First-principles data

Formula  Symmetry  Case  Method  E_surf [J m⁻²]
SrSmAlO4  #107  (100)-oriented surface  r2SCAN  1.43
Rb2S5  #19  (010)-oriented surface  r²SCAN+rVV10  0.29
NbRhSi  #62  (001)-oriented surface  r2SCAN  2.91
Ti2Co12P7  #174  (12-31)-oriented surface  r2SCAN  1.93